Simulation summary

[r²SCAN] an O vacancy with added H near the interface of amorphous ZrO2 on amorphous Al2O3, 0.9 Å into the amorphous Al2O3 from interface 1 (remark: one site in one model; includes a wider rearrangement of the stack; a lower structure may be missing; the passivant doesn't stay bonded at the defect; a nearby site is lower; a lower state of another sort isn't counted; its depth differs with its charge; not checked against measurements): E_bind (> 0 if bound) relative to interstitial H 4.7 Å into amorphous Al2O3, EF at VBM (a-ZrO2) = -0.23 eV, Eb(H) referenced to H interstitial 4.7 Å inside a-Al2O3, bound > 0, EF = midgap of a-ZrO2 = -0.23 eV